- Cu2Al2S3Te (space group No. 5), (100)-plane biaxial strain: +0.75%: PBEsol energy relative to the unstrained cell 0.595 meV/atom, mean in-plane stress, positive in tension 0.633 GPa
- In3AlAs2Sb2 (space group No. 156), [0001] axis strained uniaxially by -2%: r²SCAN energy relative to the unstrained cell 3.780 meV/atom, uniaxial stress, positive in tension -1.984 GPa
- Zn5Se3STe (space group No. 8), ε_biax = +2% in the (001) plane, all other strains zero: CHGNet 0.3.0 (machine-learned potential) energy relative to the unstrained cell 5.582 meV/atom, mean in-plane stress, positive in tension 1.849 GPa
- α′-Ag3In (space group Pm-3m), +1% uniaxial strain along [111], other dimensions held: r²SCAN (remark: doubtful: the k-mesh, or the interpolation on it, may be too coarse) energy relative to the unstrained cell 0.429 meV/atom, uniaxial stress, positive in tension 0.944 GPa
- MgZn2S3 (space group No. 119), sheared by +0.75% between the [001] and [110] axes: MS0 (remark: doubtful: the cell isn't fully relaxed) energy relative to the unstrained cell 0.103 meV/atom, shear stress 0.342 GPa
- HfSn3O8 (space group P-4m2), -0.5% uniaxial strain along [001]: r²SCAN energy relative to the unstrained cell 0.157 meV/atom, uniaxial stress, positive in tension -0.720 GPa
- AgCu2I4 (space group No. 111), (001)-plane biaxial strain: +2.4%: GFN1-xTB (tight binding) energy relative to the unstrained cell 3.401 meV/atom, mean in-plane stress, positive in tension 0.649 GPa
- BiSbGeO5 (space group Cm), +2.4% uniaxial strain along [001], other dimensions held: CHGNet 0.3.0+D3(BJ) (machine-learned potential) energy relative to the unstrained cell 2.603 meV/atom, uniaxial stress, positive in tension 2.236 GPa